When antipolar orthorhombic (Pbca) ZrO2 (clamped to the polar phase's (101) plane at -2% biaxial strain, in its own lowest orientation) is calculated with r²SCAN+rVV10, the effective coordination number of Zr is 6.8, the mean bond length of Zr is 2.137 Å, the effective coordination number of O is 3.4 and the mean bond length of O is 2.135 Å. When an O atom (bonded to 2 Ga and 1 Zn; 2.70 Å from the defect) at an O vacancy holding one H (charge -1; as H on metal; the missing O was bonded to 2 Ga and 1 Zn; nearest metals Ga at 1.5 Å, Ga at 1.7 Å, Zn at 2.1 Å, Zn at 3.2 Å and Zn at 3.4 Å) in amorphous In-Ga-Zn oxide (In:Ga:Zn = 1:1:2) is calculated with HSE06 on r²SCAN geometries (remark: such values missed their lab check; a learned potential made the glass; metals trap two of the electrons, and in HSE06 such forms are almost never as stable as charge +1), the quadrupole coupling C_Q of ¹⁷O is 5.36 MHz. We ran r²SCAN+rVV10 on ZrCp(NMe2)3 adsorbed on bare In0.5Ga0.5As(110) (non-dissociative adsorption, θ = 0.51 nm⁻²) (remark: the alloy is an ordered stand-in) and found that its shortest bond from adsorbate Zr to surface As is 3.16 Å, its shortest bond from adsorbate N to surface Ga is 2.02 Å, its largest change in Zr-N bond length on adsorption is 0.332 Å, its largest change in Zr-C bond length on adsorption is -0.042 Å and its largest change in C-N bond length on adsorption is 0.027 Å. When an ordered monolayer of the phosphonic acid C6H2F5O3P (R-PO(OH)2 → RPO3H* + ½ H2, R = pentafluorophenyl) on bare Ru(0001) surface (areal density 3.17 nm⁻², 2-molecule supercell) is calculated with r²SCAN+rVV10 on rev-vdW-DF2 geometries (remark: this kind of calculation missed its lab check; such changes were mostly too negative), the change in work function on coating is -0.83 eV. When a Cl atom (bonded to Si; one of 6 alike) of intact adsorbed Si2Cl6 on NH₂/H-terminated Si(100)-(2×1) (one of each per dimer, all NH₂ on the same side of the dimer row) (areal coverage of 0.85 per square nanometer) is calculated with r²SCAN+rVV10, the bond length Cl-Si is 2.13 Å and the height above the adsorbate-free surface's top heavy atom is 2.4 Å. When a Zr atom (in Cl2Zr; bonded to 2 Cl, and to 3 N of the surface) of reacted ZrCl4 (split into Cl2Zr (on N and Si) and 2 × Cl (on Si)) on clean β-Si₃N₄(10-10) slab (areal coverage of 0.76 per square nanometer) is calculated with r²SCAN ΔSCF on r²SCAN+rVV10 geometries (remark: its lab check passed, but had no case like this; its calibration, in a metal, may not carry over; other products may be lower; less sure, as electrons probably drifted into a level that the hole pulls down; less sure for a transition metal in a compound), the core-level Zr 3d5/2 binding energy (from the vacuum level of the adsorbate-free surface, calibrated to one measured line) is 187.54 eV. We ran r²SCAN + one-dimensional multiphonon theory with HSE06 coupling on B on Si's site next to Ge on Si's site in α-quartz SiO2 (space group P3221) (net spin 1 μB at charge -2 and 0 μB at charge -3, in a metastable form at charge -2) (remark: it has rearranged away from the named sites; one charge is never the lowest (negative U); the pair isn't bound at some charges; an unsure charge correction; the repulsion is overstated; such values missed their lab check badly, and real capture can be far faster) and found that its direct multiphonon capture cross-section at 300 K (electron capture at charge -2) is 2.3e-23 cm². We ran RPBE//rev-vdW-DF2 on CHCHCC adsorbed on Al/Ru-terminated RuAl(110) (remark: the same calculation in rev-vdW-DF2 missed its lab check) and found that its formation energy (against CH4(g) and H2(g)) is 5.82 eV. When Cu substituting for Ti at the Σ13 (510)[001] symmetric tilt grain boundary in rock-salt TiN (one impurity atom per 0.91 nm²) is calculated with PBEsol (remark: not checked against measurements), the Rice-Wang change in the work of separation per solute atom (negative if embrittling) (solute left where the cleavage finds it) is 0.29 eV. When SiH₂I₂ adsorbate on RuSi(110) in the CsCl structure, terminated by both Ru and Si, carrying 7.2 preadsorbed Cl per nm² (slab area 0.97 × 10⁻¹⁴ cm² per cell) is calculated with rev-vdW-DF2 (remark: the layer rearranges into a higher form than its reference, and a lower one may exist; an adsorbed state may be short-lived), the shortest bond from adsorbate I to surface Ru is 2.76 Å, the longest I-Si bond length within the adsorbate is 2.54 Å and the Si-H bond length within the adsorbate is 1.48 Å. When Si–Si bond scission by OH⁻ in water for the silicon model cluster SiH₂(SiH₃)–SiH₃ (4 additional explicit water molecules, 1 M etchant, associative mechanism) is calculated with DLPNO-CCSD(T)/CBS//B3LYP-D4 plus ωB97M-V/SMD solvation (remark: this method missed its lab check), the Gibbs energy of the reactant complex relative to the separated reactants (25 °C) is 30.1 kJ/mol, the Gibbs energy of the first transition state relative to the separated reactants (Si-O forms, 25 °C) is 53.1 kJ/mol, the Gibbs energy of the first intermediate relative to the separated reactants (adduct, 25 °C) is 40.2 kJ/mol, the Gibbs energy of the second transition state relative to the separated reactants (Si-Si breaks, 25 °C) is 58.8 kJ/mol, the Gibbs energy of the second intermediate relative to the separated reactants (with the bond broken and a new group on the center, 25 °C) is 43.9 kJ/mol and the Gibbs energy of the third transition state relative to the separated reactants (H transfer, 25 °C) is 49.0 kJ/mol. When P_Ru in a-Ru₇₂B₂₈ (averaged over sites) is calculated with r²SCAN (remark: not checked against measurements; a learned potential made the glass), the substitution energy (against bulk P and bulk Ru) is -0.41 eV. When the vacancy–oxygen complex (Vac_{Al}–Oᵢ) in Ru₂Al₃ (space group I4/mmm, tetragonal) (vacancy at the 2a Wyckoff position of Al) is calculated with r²SCAN + defect scattering theory (remark: not checked against measurements; only metastable, as the same atoms are lower as a pair), the residual resistivity in the dilute limit (averaged over directions) is 53.5 μΩ cm per at.%, the residual resistivity in the dilute limit (along a) is 31.9 μΩ cm per at.% and the residual resistivity in the dilute limit (along c) is 96.8 μΩ cm per at.%. We ran r²SCAN on O on S's site next to Ti on Mo's site in 2H-MoS2 (space group P63/mmc) (2H polytype, at the measured lattice, charge -1, Cs symmetry, local vibrational mode: the highest of 3) and found that its isotope shift of the harmonic wavenumber (¹⁸O in place of ¹⁶O at the defect's O) is -25.7 cm-1. When Ag substituting for Co at the coincidence interface of Si-terminated CoSi₂(111) with Ta-terminated WC-type TaN(0001) (lowest-energy site, one solute atom per 0.86 nm², 7:12 surface unit cell match, twist angle 10.9°, TaN strain -2.2% and -2.2%) is calculated with r²SCAN (remark: an idealized interface, with no sites tried inside the TaN), the shortest Ag-Si distance from the solute is 2.47 Å, the shortest Ag-Ta distance from the solute is 2.85 Å, the Bader charge of the Ag solute is -0.58 e and the Voronoi volume of the Ag solute is 15.4 Å³. We ran r²SCAN on an O atom (bonded to 3 In and 1 Zn; 3.66 Å from the defect) at an O vacancy (charge 0; the missing O was bonded to 3 In; nearest metals In at 1.6 Å, In at 2.0 Å, In at 2.1 Å, Zn at 3.6 Å and Zn at 3.6 Å) in amorphous In-Zn oxide (In:Zn = 2:1) (remark: not checked against measurements; a learned potential made the glass; with the core hole its sign may differ) and found that its initial-state O 1s binding-energy shift (relative to its element's mean in the defect-free film) is 0.34 eV and its initial-state O 1s binding-energy shift (relative to the same atom without the defect) is 0.08 eV. When the reaction Pt(CH3)2(CO)2* → Pt(CH2)(CH3)(CO)2* + H* on Si-terminated PtSi(011) (axes b < a < c) precovered with 3.8 N(CH3)2 per nm² (1.58 nm² cell) is calculated with rev-vdW-DF2, the C-H distance in the transition state (breaking bond) is 1.49 Å, the magnitude of the transition state's imaginary frequency (rigid slab) is 1184 cm-1, the net Bader charge on the adsorbate in the transition state is -1.34 e and the zero-point correction to the forward barrier is -0.19 eV. When gaseous RhBr (name: rhodium monobromide) is calculated with binary-encounter-Bethe (BEB) theory on G0W0 levels//ωB97X-D3(BJ) (remark: not checked against measurements), the total electron-impact ionization cross section at 70 eV is 11.4 Å², the total electron-impact ionization cross section at 100 eV is 10.9 Å², the total electron-impact ionization cross section at 200 eV is 8.57 Å², the total electron-impact ionization cross section at 500 eV is 5.02 Å² and the total electron-impact ionization cross section at 1000 eV is 3.04 Å². We ran LC-ωPBE-D3(BJ)/SMD//B3LYP-D4 with no outer waters and a literature proton hydration energy on the loss of H⁺ from [Bi(SO₄)(H₂O)₆]⁺ to give [Bi(SO₄)(OH)(H₂O)₅] in water (ligand, in any protonation state: sulfate) (remark: the same calculation in ωB97M-V/SMD missed its lab check; the method's mean absolute error on like measurements is 4.1 log units) and found that its pKa at 25 °C is 2.8. When gaseous Sn(OH)(Me-amd) (name: (N,N'-dimethylacetamidinato)(hydroxo)tin) is calculated with G0W0@ωB97X-D3(BJ)//ωB97X-D3(BJ), the binding energy of occupied level 1 (counted from the highest, with levels of like energy grouped) is 8.3 eV. When OH/Rh(111) with 1.9 EtCp nm⁻² preadsorbed (slab area 1.57 × 10⁻¹⁴ cm² per cell) is calculated with rev-vdW-DF2, the shortest bond from adsorbate O to surface Rh is 2.13 Å and the O-H bond length within the adsorbate is 0.98 Å. When the reaction AlH2(iPr-amd)* → AlH2* + iPr-amd* on Al-terminated Ni2Al3(10-11) (iPr-amd: N,N'-diisopropylacetamidinate) is calculated with harmonic transition-state theory on rev-vdW-DF2 (remark: this method missed its lab check on barriers), the log10 of the forward rate constant in s⁻¹ (200 °C) is 2.6, the log10 of the forward rate constant in s⁻¹ (300 °C) is 4.5, the log10 of the forward rate constant in s⁻¹ (400 °C) is 5.9, the log10 of the backward rate constant in s⁻¹ (300 °C, per site at unit coverages) is -0.5 and the log10 of the reaction probability per collision from the gas (300 °C) is 0.0. When a freestanding (100) thin film (t = 1.22 nm) of PtAl (space group P2₁3, cubic) (film of 10 atomic layers, two mixed Al/Pt surfaces cut 0.92 Å above the underlying Al/Pt layer, top surface covered with an ordered hydrogen adlayer of 4.2 atoms nm⁻²) is calculated with RPBE on rescaled r²SCAN geometries (remark: not checked against measurements), the adsorption energy per H atom (against ½ H2, negative if bound, without zero-point energy) is -0.07 eV. When Ta_Si at the Si core of the vacancy-type Frank partial dislocation in silicon carbide (SiC) (space group P6₃mc, hexagonal) (4H polytype, b = 1/4[0001], ξ along ⟨11-20⟩, faulted (0001) plane, lowest-energy core among those searched, 12.3 Å line length per defect) is calculated with r²SCAN (remark: not checked against measurements), the transition level above the bulk valence band (+1/0, at the core) is 1.48 eV, the transition level above the bulk valence band (0/-1, at the core) is 1.66 eV and the transition level above the bulk valence band (+1/0, in the bulk) is 2.18 eV. When gaseous ZnMe2(OMe2) (name: (dimethyl ether)dimethylzinc) is calculated with binary-encounter-Bethe (BEB) theory on G0W0 levels//ωB97X-D3(BJ) (remark: this method missed its lab check), the peak total electron-impact ionization cross section is 17.7 Å². When a surface Cu atom (bonded to 8 Cu, and to C of the adsorbate; 0.1 Å above the adsorbate-free surface's top heavy atom; one of 2 alike) beside intact adsorbed aniline on clean Cu(100) surface (areal coverage of 0.99 per square nanometer) is calculated with r²SCAN ΔSCF on r²SCAN+rVV10 geometries (remark: its lab check passed, but had no case like this), the core-level Cu 2p3/2 binding energy (from the Fermi level, calibrated to one measured line) is 932.65 eV, the core-level Cu 2p3/2 binding-energy shift (relative to the substrate's own line) is -0.15 eV, the initial-state part of the Cu 2p3/2 shift (relative to the substrate's own line) is -0.36 eV and the final-state (screening) part of the Cu 2p3/2 shift (relative to the substrate's own line) is 0.21 eV. When Mo(PF₃)₆* → Mo(PF₃)₅* + PF₃* on silicon-terminated tetragonal MoSi₂(112) with 2.4 preadsorbed Cl/nm² (slab area 1.65 × 10⁻¹⁴ cm² per cell) is calculated with harmonic transition-state theory on RPBE//rev-vdW-DF2 (remark: may be too fast, as any rise to the separated fragments isn't counted), the log10 of the reaction probability per collision from the gas (300 °C, if the layer doesn't block it) is -22.9. When a Cl atom (bonded to Si) of intact adsorbed SiCl2 on Ir(111) slab with a p(2×2) array of O adatoms in threefold fcc positions (¼ monolayer) (areal coverage of 0.98 per square nanometer) is calculated with r²SCAN on r²SCAN+rVV10 geometries (remark: a bond of the surface opens), the Bader charge of Cl (ground state) is -0.73 e, the Bader charge of Cl (with the core hole, counting its charge) is -0.03 e and the adsorbate's gain of Bader electrons with the core hole (which overstates the charge transfer) is 0.70. We ran ωB97X-D3(BJ) on the gas-phase ligand exchange Ir(cod)Cp + AlH3 → IrH(cod) + AlH2Cp (cod: 1,5-cyclooctadiene) and found that its Ir-H distance (new bond in the first product) is 1.64 Å, its Ir-H Mayer bond order (new bond in the first product) is 0.91, its Hirshfeld charge on the Ir in the first product is 0.16 e, its Al-C distance (new bond in the second product) is 2.23 Å, its Al-C Mayer bond order (new bond in the second product) is 1.88 and its Hirshfeld charge on the Al in the second product is 0.40 e. When Cd substituting for Ti at the (11-21)[1-100] symmetric tilt grain boundary in hcp Ti (0 K tensile test normal to the grain boundary with no lateral cell relaxation, one Cd atom for every 0.25 nm² of boundary, 36-site bicrystal model measuring 5.1 Å in its narrowest direction with a boundary every 13 Å) is calculated with PBEsol (remark: not checked against measurements; a lower structure of the boundary may exist; the cell's two boundaries interact; the boundary hardly binds this guest, so it's unlikely to reach this coverage; usually a few % past an instability), the ideal tensile strength (the highest normal stress) is 16.2 GPa. We ran LAK on r²SCAN geometries on an In atom (neighbours O at 2.12, 2.12, 2.15 and 2.23 Å; H at 2.29 Å; nearest metal Ga at 3.10 Å; 2.07 Å from the defect) with the most spin in its sphere at an O vacancy holding one H (charge 0; as H on metal; the missing O was bonded to 2 In and 1 Ga; nearest metals Ga at 2.0 Å, In at 2.1 Å, In at 2.2 Å, In at 3.2 Å and Zn at 3.3 Å) in non-crystalline In–Ga–Zn oxide with [In]:[Ga]:[Zn] = 1:2:1 (remark: a learned potential made the glass; it may ionize in a larger cell; this form is never the stable one in HSE06) and found that its net s spin on the atom (in its PAW sphere) is 0.125 electrons, its net p spin on the atom (in its PAW sphere) is 0.060 electrons and its net d spin on the atom (in its PAW sphere) is -0.001 electrons. When a freestanding NW (wire axis ∥ [111], D = 0.45 nm) of OsAl (space group Pm-3m, cubic) (6-atom Al₃Os₃ repeat unit) is calculated with RPBE on rescaled r²SCAN geometries (remark: this method missed its lab check on elements' work functions), the work function is 4.35 eV.